DFT results

With r²SCAN, we obtain for Na3Hg6Sn4F23 (space group P1) a calculated Kane energy parameter of the lowest vertical band-to-band transition of 1.48 eV.
With r²SCAN, we obtain for K2O2 (space group Cmce) a calculated Kane energy parameter of the lowest vertical band-to-band transition of 0.08 eV.
Calculations on InSnSBr (space group Pmn2_1) with r²SCAN yield a calculated Kane energy parameter of the lowest vertical band-to-band transition of 2.60 eV and a calculated energy of the absorption threshold above the fundamental gap of 0.24 eV.
Calculations on corundum-type In2O3 with r²SCAN yield a calculated Kane energy parameter of the lowest vertical band-to-band transition of 0.00 eV.
With r2SCAN+rVV10, we obtain for Rb2RhCl4F (space group P4/mmm) a calculated Kane energy parameter of the lowest vertical band-to-band transition of 0.00 eV.
Calculations on Sr5Hg7Ti12O36 (space group P-1) with r²SCAN yield a calculated Kane energy parameter of the lowest vertical band-to-band transition of 0.07 eV.
With r2SCAN+rVV10, we obtain for Nb3Se5Br7 (space group P2_1/m) a calculated Kane energy parameter of the lowest vertical band-to-band transition of 0.00 eV.
With r²SCAN, we obtain for SnF3 (space group R-3) a calculated Kane energy parameter of the lowest vertical band-to-band transition of 3.09 eV.
With r²SCAN, we obtain for LiTeF5 (space group C2) (gap: HSE06, wavelength: 532, thickness: 500) a calculated Kane energy parameter of the lowest vertical band-to-band transition of 2.56 eV.
With r²SCAN, we obtain for InSnF3 (space group P2_1/c) a calculated Kane energy parameter of the lowest vertical band-to-band transition of 0.24 eV.
With r²SCAN, we obtain for LaMgSnH (space group P-6m2) a calculated Kane energy parameter of the lowest vertical band-to-band transition of 0.30 eV.
With r²SCAN, we obtain for BaSbClF6 (space group R3m) a calculated Kane energy parameter of the lowest vertical band-to-band transition of 0.23 eV.